Task: estimate the transition-state theory on ωB97M-V//r2SCAN+rVV10 result for the reaction butanal → C4H7O* + H* (as an enolate) on amorphous TiO2 with 4.1 OH per nm² (1.46 nm² cell, gas at 10 Pa) (remark: r2SCAN+rVV10 missed its lab check on sticking probabilities; a by-product's leaving isn't counted; one patch of a glass that a learned potential made; the product can fall back, so it assumes a further step that takes 1 s; with estimated vibrations).
Answer: log10 of the net rate per site in s⁻¹, ignoring competing reactions (150 °C) -10.1, log10 of the net rate per site in s⁻¹, ignoring competing reactions (250 °C) -10.7, log10 of the net rate per site in s⁻¹, ignoring competing reactions (350 °C) -11.3 and log10 of the net rate per site in s⁻¹, ignoring competing reactions (450 °C) -11.7

Q: What does r²SCAN give for 4H-SiC (P63mc) with P on 2.78% of the C sites (1.3×10²¹ cm⁻³) (periodic array of neutral dopants, site beside 4 Si (hexagonal), at the undoped r2SCAN lattice, site symmetry 3m) (remark: not checked against measurements; another form is close in energy, and other methods may prefer it)?
A: The mean nearest-neighbor distance of P is 2.137 Å, the shortest nearest-neighbor distance of P is 2.132 Å, the longest nearest-neighbor distance of P is 2.151 Å, the displacement of P from the lattice site is 0.00 Å, the mean nearest-neighbor distance of the replaced atom in the undoped host is 1.886 Å and the mean linear lattice strain if the cell were freed is 0.561 %.